Calculated properties

We ran r2SCAN on HSE06 geometries on La on Hf's site next to interstitial H in HfSiO4 (I41/amd) (charge -1, spin 1/2, about C1 symmetry, nucleus: O with 1 Si at 1.64 Å and 2 Hf at 2.12 to 2.27 Å, 2.09 Å from the atom with the most spin) (remark: this charge is never the stable one) and found that its electric quadrupole interaction constant eQV_zz/h of O-17 is -2.60 MHz and its spin-up minus spin-down electron count in the atom's Voronoi cell is 0.059 electrons.

When substitutional Ag on the Zn site complexed with a vacant Zn site in ZnO (charge +1, spin 1, about C1 symmetry, nucleus: O with 1 Ag at 1.89 Å and 2 Zn at 1.92 to 1.93 Å, 3.67 Å from the atom with the most spin) is calculated with r2SCAN on HSE06 geometries (remark: the ground state is unsure), the electric quadrupole interaction constant eQV_zz/h of O-17 is -9.35 MHz and the spin-up minus spin-down electron count in the atom's Voronoi cell is -0.001 electrons.